Formula	Space group	System	Method	Remark	Result
TiW6	Fmmm	-	AM05	doubtful: it includes the strain energy of another functional's geometry	ΔEf 0.0 eV per atom
O4Sn3Zn	R3m, No. 160	external pressure of 1 GPa	rev-vdW-DF2	-	atomic volume 17 Å3/atom
B1 sodium hydride	-	+2.4% [001] uniaxial strain, lateral dimensions fixed	TPSS	doubtful	hole effective mass mh* harmonically averaged over directions 1.523 mₑ
Fe2MnPd	P-6m2, No. 187	lattice fixed to that of MnFe2Co	PBE	-	average DOS within approximately ±0.2 eV of the Fermi level 1.160 states/eV per atom; ⟨vF⟩ 2.985 10⁵ m/s; spin polarization around the Fermi energy -21.18 %; maximum local spin moment 0.481 μ_B; intraband plasma frequency ωp (isotropic average) 5.699 eV; Drude ħω_p (ab-plane component) 6.419 eV